Simulation summary

Calculations on a Ga atom (bonded to 4 O; 3.70 Å from the defect) at interstitial H (charge -1; as H on metal; nearest metals Ga at 1.5 Å, Ga at 2.5 Å, Ga at 2.6 Å, Zn at 3.2 Å and Ga at 3.4 Å) in InGaZnO$_4$ in a low-density amorphous state at 5.53 g/cm³ with DFT-r2SCAN (remark: such values missed their lab check; a learned potential made the glass; usually not the lowest form at this charge; includes a lasting rearrangement of the glass) yield a quadrupole coupling C_Q of ⁷¹Ga of 16.7 MHz and a field-gradient asymmetry η of 0.36.
Calculations on a Ga atom (neighbours O at 1.83, 1.84 and 1.84 Å; H at 1.57 Å; nearest metal Ga at 3.07 Å; 1.57 Å from the defect) at an O vacancy holding two H (charge +2; as one H on metal and a hydroxyl; the missing O was bonded to 2 Ga and 1 Zn; nearest metals Ga at 1.7 Å, Zn at 1.9 Å, Ga at 2.5 Å, Ga at 3.1 Å and In at 3.5 Å) in amorphous In-Ga-Zn-O (In:Ga:Zn = 1:3:2) with LAK on r2SCAN geometries (remark: such values missed their lab check; a learned potential made the glass) yield a quadrupole coupling C_Q of ⁷¹Ga of -11.9 MHz and a field-gradient asymmetry η of 0.56.
With DFT-r2SCAN, we obtain for a Ga atom (bonded to 4 O; 3.42 Å from the defect) at interstitial H (charge +1; as a hydroxyl; nearest metals In at 2.7 Å, Ga at 2.9 Å, In at 2.9 Å, Ga at 3.2 Å and Ga at 3.3 Å) in amorphous In-Ga-Zn-O (In:Ga:Zn = 1:2:1) (remark: such values missed their lab check; a learned potential made the glass; includes a lasting rearrangement of the glass) a quadrupole coupling C_Q of ⁷¹Ga of 9.6 MHz and a field-gradient asymmetry η of 0.19.
Calculations on a Ga atom (bonded to 4 O; 2.54 Å from the defect) at an O vacancy (charge +2; the missing O was bonded to 2 In and 1 Ga; nearest metals In at 2.1 Å, Ga at 2.5 Å, In at 2.6 Å, In at 3.2 Å and In at 3.3 Å) in amorphous In-Ga-O with In:Ga = 1:1 with LAK on r2SCAN geometries (remark: such values missed their lab check; a learned potential made the glass; includes a lasting rearrangement of the glass) yield a quadrupole coupling C_Q of ⁷¹Ga of -12.8 MHz.